Computed values

monoclinic Mg2Zn4S5N (Cm), middle pair; r²SCAN; interaction energy of the pair (negative for attraction): -0.243 eV
Mg8C8GeN15 (R3m), close pair; PET-OMat-S (machine-learned potential); interaction energy of the pair (negative for attraction): -2.928 eV
monoclinic Bi3Sb3O3AsS5 (Cm), far pair; rVV10 (remark: doubtful: the cells may differ in a second way, such as a distortion that only some of them made, so their differences needn't come from the stated change); interaction energy of the pair (negative for attraction): 0.746 eV
trigonal Ca3Mg3Pd5AuGa6 (P31m), middle pair; r²SCAN (remark: doubtful); interaction energy of the pair (negative for attraction): 0.069 eV
orthorhombic Nb9Pd25Ge2 (Immm), middle pair; optB88-vdW (remark: doubtful: it includes the strain energy of another functional's geometry); interaction energy of the pair (negative for attraction): 0.094 eV
orthorhombic Sc25Cd2N27 (Immm), close pair; r2SCAN+rVV10 (remark: doubtful: it includes the strain energy of another functional's geometry); interaction energy of the pair (negative for attraction): 0.071 eV
monoclinic Hf8Zr2C7N (Pm), middle pair; r²SCAN (remark: doubtful); interaction energy of the pair (negative for attraction): 0.040 eV
orthorhombic Sr2NiPt5Ga8 (Imma), far pair; rev-vdW-DF2 (remark: doubtful: it includes the strain energy of another functional's geometry); interaction energy of the pair (negative for attraction): -0.023 eV
Pd9Te16N2 (R3m), far pair; rev-vdW-DF2 (remark: doubtful: it includes the strain energy of another functional's geometry); interaction energy of the pair (negative for attraction): -0.124 eV
monoclinic W9Sn2Pt16 (C2), far pair; HISS (remark: doubtful: it includes the strain energy of another functional's geometry); interaction energy of the pair (negative for attraction): 0.314 eV
Nb7AlB6 (P-1), far pair; HSE12 (remark: doubtful: it includes the strain energy of another functional's geometry); interaction energy of the pair (negative for attraction): -0.304 eV
triclinic SnBGe10 (P1), middle pair; r²SCAN (remark: doubtful); interaction energy of the pair (negative for attraction): 0.043 eV
orthorhombic Cs3Y3Zn3BiSe8 (Cmcm), far pair; PET-MAD-S 1.6 (machine-learned potential) (remark: doubtful: the cell, or its vacuum, may be too small for this result); interaction energy of the pair (negative for attraction): -0.015 eV
tetragonal Ta4PdIr11 (P4/mmm), middle pair; HSE (remark: doubtful: it includes the strain energy of another functional's geometry); interaction energy of the pair (negative for attraction): 0.098 eV
triclinic Ga12Al9Ge2P19 (P1), close pair; r²SCAN (remark: doubtful); interaction energy of the pair (negative for attraction): -0.085 eV
monoclinic Ca10PbSb5 (C2/m), close pair; DFT-LDA (remark: doubtful: it includes the strain energy of another functional's geometry); interaction energy of the pair (negative for attraction): -0.043 eV
Pb4Hf2Ti2SeO11 (P1), middle pair; SCAN+rVV10 (remark: doubtful: it includes the strain energy of another functional's geometry); interaction energy of the pair (negative for attraction): -1.079 eV
ZnIn5As5Sb (Fmm2), middle pair; GGA-PBEsol (remark: doubtful: the reference from which the result counts may be unsound); interaction energy of the pair (negative for attraction): -0.072 eV
monoclinic Pd11SiIn4 (C2), far pair; GGA-PBEsol (remark: doubtful); interaction energy of the pair (negative for attraction): -0.264 eV
triclinic Hf2Zr5TaON7 (P1), close pair; r²SCAN (remark: doubtful: the reference from which the result counts may be unsound); interaction energy of the pair (negative for attraction): 0.283 eV
monoclinic Sr3V2AsO7 (Cm), middle pair; r2SCAN+D3(BJ)-ATM (remark: doubtful: the reference from which the result counts may be unsound); interaction energy of the pair (negative for attraction): -0.545 eV
monoclinic Cs4In2SeCl9 (Cm), close pair; r²SCAN (remark: doubtful: the cells may be in different spin or electronic states, so their differences needn't come from the stated change); interaction energy of the pair (negative for attraction): -2.273 eV
Ga6AlCN6 (C2), close pair; r²SCAN (remark: doubtful); interaction energy of the pair (negative for attraction): -0.979 eV
triclinic W9Tl2Si16 (P1), far pair; PET-MAD-S 1.6 (machine-learned potential); interaction energy of the pair (negative for attraction): -0.290 eV